Computed values

crystal & space group & system & theory & remark & result \\
\hline
PbFCl-type NdSeF & - & electrons as charge carriers & HSE & - & Seebeck coefficient at room temperature and a carrier concentration of 1e+18 cm⁻³ -381 μV K⁻¹; Seebeck coefficient at room temperature and a carrier concentration of 1e+19 cm⁻³ -193 μV K⁻¹; Seebeck coefficient at room temperature and a carrier concentration of 1e+20 cm⁻³ -58 μV K⁻¹ \\
Ga$_2$CaBa$_2$P$_4$ & C2/m & holes & r²SCAN + spin-orbit coupling & The undoped crystal's own electrons and holes change the coefficient by 10 μV/K or more up to 10¹⁹ per cm³ at 600 K and up to 10²⁰ at 900 K, and the second set's often at heavier doping and lower temperature too. Those values, of which some even have their sign reversed, hang on the gap, and on giving electrons and holes the same relaxation time. r2SCAN usually makes a gap too narrow. HSE06 gives these bands a gap of 0.86 eV & Seebeck coefficient at room temperature and a carrier concentration of 1e+18 cm⁻³ 618 μV K⁻¹; Seebeck coefficient at room temperature and a carrier concentration of 1e+19 cm⁻³ 420 μV K⁻¹; Seebeck coefficient at room temperature and a carrier concentration of 1e+20 cm⁻³ 228 μV K⁻¹; Seebeck coefficient at room temperature and a carrier concentration of 1e+21 cm⁻³ 61 μV K⁻¹ \\
brownmillerite-type dicalcium aluminate & - & electrons as charge carriers & HSE06 + spin-orbit coupling & - & Seebeck coefficient at room temperature and a carrier concentration of 1e+18 cm⁻³ -396 μV K⁻¹; Seebeck coefficient at room temperature and a carrier concentration of 1e+19 cm⁻³ -206 μV K⁻¹; Seebeck coefficient at room temperature and a carrier concentration of 1e+20 cm⁻³ -65 μV K⁻¹ \\
SnTi$_3$O$_8$ & Immm & holes & HSE06 + spin-orbit coupling & - & Seebeck coefficient at room temperature and a carrier concentration of 1e+18 cm⁻³ 574 μV K⁻¹; Seebeck coefficient at room temperature and a carrier concentration of 1e+19 cm⁻³ 377 μV K⁻¹; Seebeck coefficient at room temperature and a carrier concentration of 1e+20 cm⁻³ 188 μV K⁻¹; Seebeck coefficient at room temperature and a carrier concentration of 1e+21 cm⁻³ 53 μV K⁻¹ \\
WZn$_2$SrN$_4$ & I-42m & electrons as charge carriers & r²SCAN + spin-orbit coupling & - & Seebeck coefficient at room temperature and a carrier concentration of 1e+18 cm⁻³ -464 μV K⁻¹; Seebeck coefficient at room temperature and a carrier concentration of 1e+19 cm⁻³ -270 μV K⁻¹; Seebeck coefficient at room temperature and a carrier concentration of 1e+20 cm⁻³ -107 μV K⁻¹; Seebeck coefficient at room temperature and a carrier concentration of 1e+21 cm⁻³ -43 μV K⁻¹ \\
In$_5$Sr$_3$ & Cmcm & electrons as charge carriers & r²SCAN + spin-orbit coupling & The undoped crystal's own electrons and holes change the coefficient by 10 μV/K or more up to 10²¹ per cm³ at 300 K, up to 10²¹ at 600 K and up to 10²¹ at 900 K, and the second set's often at heavier doping and lower temperature too. Those values, of which some even have their sign reversed, hang on the overlap, and on giving electrons and holes the same relaxation time. r2SCAN can close a real gap. HSE06 gives these bands no gap & Seebeck coefficient at room temperature and a carrier concentration of 1e+18 cm⁻³ 6 μV K⁻¹; Seebeck coefficient at room temperature and a carrier concentration of 1e+19 cm⁻³ 6 μV K⁻¹; Seebeck coefficient at room temperature and a carrier concentration of 1e+20 cm⁻³ 6 μV K⁻¹; Seebeck coefficient at room temperature and a carrier concentration of 1e+21 cm⁻³ 13 μV K⁻¹ \\
Be$_{17}$Zr$_2$ & R-3m & holes & r²SCAN + spin-orbit coupling & The undoped crystal's own electrons and holes change the coefficient by 10 μV/K or more up to 10²¹ per cm³ at 300 K, up to 10²¹ at 600 K and up to 10²¹ at 900 K, and the second set's often at heavier doping and lower temperature too. Those values hang on the overlap, and on giving electrons and holes the same relaxation time & Seebeck coefficient at room temperature and a carrier concentration of 1e+18 cm⁻³ 2 μV K⁻¹; Seebeck coefficient at room temperature and a carrier concentration of 1e+19 cm⁻³ 2 μV K⁻¹; Seebeck coefficient at room temperature and a carrier concentration of 1e+20 cm⁻³ 2 μV K⁻¹; Seebeck coefficient at room temperature and a carrier concentration of 1e+21 cm⁻³ 5 μV K⁻¹ \\
SnHgBa & P6$_3$/mmc & electrons as charge carriers & HSE06 + spin-orbit coupling & - & Seebeck coefficient at room temperature and a carrier concentration of 1e+18 cm⁻³ 7 μV K⁻¹; Seebeck coefficient at room temperature and a carrier concentration of 1e+19 cm⁻³ 4 μV K⁻¹; Seebeck coefficient at room temperature and a carrier concentration of 1e+20 cm⁻³ -37 μV K⁻¹; Seebeck coefficient at room temperature and a carrier concentration of 1e+21 cm⁻³ -42 μV K⁻¹ \\
Al2GeO5 & Cmcm & electrons & HSE06 + spin-orbit coupling & - & Seebeck coefficient at room temperature and a carrier concentration of 1e+18 cm⁻³ -390 μV K⁻¹; Seebeck coefficient at room temperature and a carrier concentration of 1e+19 cm⁻³ -201 μV K⁻¹; Seebeck coefficient at room temperature and a carrier concentration of 1e+20 cm⁻³ -62 μV K⁻¹ \\
Nb$_2$MgO$_4$ & Pbcm & electrons as charge carriers & r²SCAN + spin-orbit coupling & - & Seebeck coefficient at room temperature and a carrier concentration of 1e+18 cm⁻³ -628 μV K⁻¹; Seebeck coefficient at room temperature and a carrier concentration of 1e+19 cm⁻³ -431 μV K⁻¹; Seebeck coefficient at room temperature and a carrier concentration of 1e+20 cm⁻³ -245 μV K⁻¹; Seebeck coefficient at room temperature and a carrier concentration of 1e+21 cm⁻³ -88 μV K⁻¹ \\
BiZrO4 & P-1 & electrons & r²SCAN + spin-orbit coupling & - & Seebeck coefficient at room temperature and a carrier concentration of 1e+18 cm⁻³ -511 μV K⁻¹; Seebeck coefficient at room temperature and a carrier concentration of 1e+19 cm⁻³ -315 μV K⁻¹; Seebeck coefficient at room temperature and a carrier concentration of 1e+20 cm⁻³ -137 μV K⁻¹; Seebeck coefficient at room temperature and a carrier concentration of 1e+21 cm⁻³ -33 μV K⁻¹ \\
CaBi2O4 & Imma & electrons & r²SCAN + spin-orbit coupling & - & Seebeck coefficient at room temperature and a carrier concentration of 1e+18 cm⁻³ -547 μV K⁻¹; Seebeck coefficient at room temperature and a carrier concentration of 1e+19 cm⁻³ -352 μV K⁻¹; Seebeck coefficient at room temperature and a carrier concentration of 1e+20 cm⁻³ -177 μV K⁻¹; Seebeck coefficient at room temperature and a carrier concentration of 1e+21 cm⁻³ -56 μV K⁻¹ \\
rubidium guanidinate & Pnma & holes & HSE06 + spin-orbit coupling & - & Seebeck coefficient at room temperature and a carrier concentration of 1e+18 cm⁻³ 616 μV K⁻¹; Seebeck coefficient at room temperature and a carrier concentration of 1e+19 cm⁻³ 418 μV K⁻¹; Seebeck coefficient at room temperature and a carrier concentration of 1e+20 cm⁻³ 226 μV K⁻¹; Seebeck coefficient at room temperature and a carrier concentration of 1e+21 cm⁻³ 80 μV K⁻¹ \\
gunningite (ZnSO$_4$·H$_2$O) & - & holes & HSE06 + spin-orbit coupling & - & Seebeck coefficient at room temperature and a carrier concentration of 1e+18 cm⁻³ 640 μV K⁻¹; Seebeck coefficient at room temperature and a carrier concentration of 1e+19 cm⁻³ 442 μV K⁻¹; Seebeck coefficient at room temperature and a carrier concentration of 1e+20 cm⁻³ 251 μV K⁻¹; Seebeck coefficient at room temperature and a carrier concentration of 1e+21 cm⁻³ 100 μV K⁻¹ \\
Ba(OH)$_2$·H$_2$O & Pmc2$_1$ & electrons as charge carriers & HSE06 + spin-orbit coupling & - & Seebeck coefficient at room temperature and a carrier concentration of 1e+18 cm⁻³ -405 μV K⁻¹; Seebeck coefficient at room temperature and a carrier concentration of 1e+19 cm⁻³ -214 μV K⁻¹; Seebeck coefficient at room temperature and a carrier concentration of 1e+20 cm⁻³ -69 μV K⁻¹ \\
Ca11Al14O32 & C2 & holes & r²SCAN + spin-orbit coupling & The holes are so heavy that they may hop rather than move in bands, which the calculation assumes & Seebeck coefficient at room temperature and a carrier concentration of 1e+18 cm⁻³ 724 μV K⁻¹; Seebeck coefficient at room temperature and a carrier concentration of 1e+19 cm⁻³ 526 μV K⁻¹; Seebeck coefficient at room temperature and a carrier concentration of 1e+20 cm⁻³ 326 μV K⁻¹; Seebeck coefficient at room temperature and a carrier concentration of 1e+21 cm⁻³ 109 μV K⁻¹ \\
InBi$_2$S$_4$F & C2/m & holes & r²SCAN + spin-orbit coupling & - & Seebeck coefficient at room temperature and a carrier concentration of 1e+18 cm⁻³ 655 μV K⁻¹; Seebeck coefficient at room temperature and a carrier concentration of 1e+19 cm⁻³ 458 μV K⁻¹; Seebeck coefficient at room temperature and a carrier concentration of 1e+20 cm⁻³ 270 μV K⁻¹; Seebeck coefficient at room temperature and a carrier concentration of 1e+21 cm⁻³ 111 μV K⁻¹ \\
AlNaGe & P4/nmm & electrons as charge carriers & r²SCAN + spin-orbit coupling & The undoped crystal's own electrons and holes change the coefficient by 10 μV/K or more up to 10²⁰ per cm³ at 300 K, up to 10²⁰ at 600 K and up to 10²⁰ at 900 K, and the second set's often at heavier doping and lower temperature too. Those values, of which some even have their sign reversed, hang on the overlap, and on giving electrons and holes the same relaxation time. r2SCAN can close a real gap. HSE06 gives these bands no gap & Seebeck coefficient at room temperature and a carrier concentration of 1e+18 cm⁻³ 36 μV K⁻¹; Seebeck coefficient at room temperature and a carrier concentration of 1e+19 cm⁻³ 35 μV K⁻¹; Seebeck coefficient at room temperature and a carrier concentration of 1e+20 cm⁻³ 26 μV K⁻¹; Seebeck coefficient at room temperature and a carrier concentration of 1e+21 cm⁻³ -31 μV K⁻¹ \\
Y2AgF7 & R-3m & holes & HSE06 + spin-orbit coupling & The holes are so heavy that they may hop rather than move in bands, which the calculation assumes & Seebeck coefficient at room temperature and a carrier concentration of 1e+18 cm⁻³ 698 μV K⁻¹; Seebeck coefficient at room temperature and a carrier concentration of 1e+19 cm⁻³ 499 μV K⁻¹; Seebeck coefficient at room temperature and a carrier concentration of 1e+20 cm⁻³ 302 μV K⁻¹; Seebeck coefficient at room temperature and a carrier concentration of 1e+21 cm⁻³ 123 μV K⁻¹ \\
Sr2Ta2O7 & Fd-3m & holes & HSE06 + spin-orbit coupling & - & Seebeck coefficient at room temperature and a carrier concentration of 1e+18 cm⁻³ 665 μV K⁻¹; Seebeck coefficient at room temperature and a carrier concentration of 1e+19 cm⁻³ 467 μV K⁻¹; Seebeck coefficient at room temperature and a carrier concentration of 1e+20 cm⁻³ 274 μV K⁻¹; Seebeck coefficient at room temperature and a carrier concentration of 1e+21 cm⁻³ 109 μV K⁻¹ \\
scheelite-type lutetium orthovanadate & I4$_1$/a & holes & r²SCAN + spin-orbit coupling & - & Seebeck coefficient at room temperature and a carrier concentration of 1e+18 cm⁻³ 725 μV K⁻¹; Seebeck coefficient at room temperature and a carrier concentration of 1e+19 cm⁻³ 527 μV K⁻¹; Seebeck coefficient at room temperature and a carrier concentration of 1e+20 cm⁻³ 332 μV K⁻¹; Seebeck coefficient at room temperature and a carrier concentration of 1e+21 cm⁻³ 156 μV K⁻¹ \\
Sr$_3$Ge$_2$N$_2$ & P2$_1$/m & holes & HSE06 + spin-orbit coupling & - & Seebeck coefficient at room temperature and a carrier concentration of 1e+18 cm⁻³ -3 μV K⁻¹; Seebeck coefficient at room temperature and a carrier concentration of 1e+19 cm⁻³ -3 μV K⁻¹; Seebeck coefficient at room temperature and a carrier concentration of 1e+20 cm⁻³ -3 μV K⁻¹; Seebeck coefficient at room temperature and a carrier concentration of 1e+21 cm⁻³ -4 μV K⁻¹ \\
CaAs & P-62m & holes & HSE06 + spin-orbit coupling & - & Seebeck coefficient at room temperature and a carrier concentration of 1e+18 cm⁻³ 383 μV K⁻¹; Seebeck coefficient at room temperature and a carrier concentration of 1e+19 cm⁻³ 202 μV K⁻¹; Seebeck coefficient at room temperature and a carrier concentration of 1e+20 cm⁻³ 70 μV K⁻¹; Seebeck coefficient at room temperature and a carrier concentration of 1e+21 cm⁻³ 28 μV K⁻¹ \\
ordered CuIn$_{0.5}$Ga$_{0.5}$Te$_2$ & I-42m & electrons as charge carriers & HSE06 + spin-orbit coupling & - & Seebeck coefficient at room temperature and a carrier concentration of 1e+18 cm⁻³ -353 μV K⁻¹; Seebeck coefficient at room temperature and a carrier concentration of 1e+19 cm⁻³ -168 μV K⁻¹; Seebeck coefficient at room temperature and a carrier concentration of 1e+20 cm⁻³ -50 μV K⁻¹ \\
γ-Zn3(PO4)2 & P21/c & electrons & HSE06 + spin-orbit coupling & - & Seebeck coefficient at room temperature and a carrier concentration of 1e+18 cm⁻³ -391 μV K⁻¹; Seebeck coefficient at room temperature and a carrier concentration of 1e+19 cm⁻³ -201 μV K⁻¹; Seebeck coefficient at room temperature and a carrier concentration of 1e+20 cm⁻³ -61 μV K⁻¹ \\
PbO & Pnma & electrons & r²SCAN + spin-orbit coupling & - & Seebeck coefficient at room temperature and a carrier concentration of 1e+18 cm⁻³ -443 μV K⁻¹; Seebeck coefficient at room temperature and a carrier concentration of 1e+19 cm⁻³ -254 μV K⁻¹; Seebeck coefficient at room temperature and a carrier concentration of 1e+20 cm⁻³ -108 μV K⁻¹; Seebeck coefficient at room temperature and a carrier concentration of 1e+21 cm⁻³ -27 μV K⁻¹ \\
Ag$_2$La$_2$O$_2$SeS & P4mm & electrons as charge carriers & r²SCAN + spin-orbit coupling & - & Seebeck coefficient at room temperature and a carrier concentration of 1e+18 cm⁻³ -357 μV K⁻¹; Seebeck coefficient at room temperature and a carrier concentration of 1e+19 cm⁻³ -172 μV K⁻¹; Seebeck coefficient at room temperature and a carrier concentration of 1e+20 cm⁻³ -52 μV K⁻¹ \\
B6O & R-3m & holes & r²SCAN + spin-orbit coupling & - & Seebeck coefficient at room temperature and a carrier concentration of 1e+18 cm⁻³ 525 μV K⁻¹; Seebeck coefficient at room temperature and a carrier concentration of 1e+19 cm⁻³ 331 μV K⁻¹; Seebeck coefficient at room temperature and a carrier concentration of 1e+20 cm⁻³ 156 μV K⁻¹; Seebeck coefficient at room temperature and a carrier concentration of 1e+21 cm⁻³ 52 μV K⁻¹ \\
lutetium oxysulfide & P-3m1 & holes & r²SCAN + spin-orbit coupling & - & Seebeck coefficient at room temperature and a carrier concentration of 1e+18 cm⁻³ 579 μV K⁻¹; Seebeck coefficient at room temperature and a carrier concentration of 1e+19 cm⁻³ 383 μV K⁻¹; Seebeck coefficient at room temperature and a carrier concentration of 1e+20 cm⁻³ 204 μV K⁻¹; Seebeck coefficient at room temperature and a carrier concentration of 1e+21 cm⁻³ 65 μV K⁻¹ \\
rhombohedral Pb$_8$Zn(BO$_3$)$_6$ & R-3 & holes & r²SCAN + spin-orbit coupling & - & Seebeck coefficient at room temperature and a carrier concentration of 1e+18 cm⁻³ 665 μV K⁻¹; Seebeck coefficient at room temperature and a carrier concentration of 1e+19 cm⁻³ 467 μV K⁻¹; Seebeck coefficient at room temperature and a carrier concentration of 1e+20 cm⁻³ 272 μV K⁻¹; Seebeck coefficient at room temperature and a carrier concentration of 1e+21 cm⁻³ 98 μV K⁻¹ \\
orthorhombic tantalum(V) nitride & - & electrons as charge carriers & r²SCAN + spin-orbit coupling & - & Seebeck coefficient at room temperature and a carrier concentration of 1e+18 cm⁻³ -474 μV K⁻¹; Seebeck coefficient at room temperature and a carrier concentration of 1e+19 cm⁻³ -280 μV K⁻¹; Seebeck coefficient at room temperature and a carrier concentration of 1e+20 cm⁻³ -117 μV K⁻¹; Seebeck coefficient at room temperature and a carrier concentration of 1e+21 cm⁻³ -31 μV K⁻¹ \\
TiSc$_2$Ag$_2$S$_6$ & P-31m & holes & HSE06 + spin-orbit coupling & - & Seebeck coefficient at room temperature and a carrier concentration of 1e+18 cm⁻³ 447 μV K⁻¹; Seebeck coefficient at room temperature and a carrier concentration of 1e+19 cm⁻³ 262 μV K⁻¹; Seebeck coefficient at room temperature and a carrier concentration of 1e+20 cm⁻³ 127 μV K⁻¹; Seebeck coefficient at room temperature and a carrier concentration of 1e+21 cm⁻³ 69 μV K⁻¹ \\